According to TPSS, IrPtRu2Ni4Si4 in I4mm (remark: doubtful: it includes the strain energy of another functional's geometry) has an alloy formation enthalpy from the P4mm parent compounds PtRuNi2Si2 and IrRuNi2Si2 of -2.750 meV atom⁻¹.